Calculated properties

Crystal	Space group	System	Method	Remark	Result
CsCl-type RuTi	-	-	optB88-vdW	-	stiffness matrix element C44 85.61 GPa
O$_{6}$Pb$_{2}$SnZr	Amm2	+1% (001) biaxial strain	GGA-PBE	-	theoretical energy band gap 2.29 eV
GaInLaNi	Cmmm	-	MACE-MPA-0 (machine-learned potential)	without LO-TO splitting	top zone-centre optical mode 205 cm⁻¹
InN$_{6}$Sc$_{5}$	Cmmm	-	DFT-LDA	doubtful: the gap is so narrow that the bands may be inverted	hole eff. mass (directional harmonic avg.) 0.331 m_e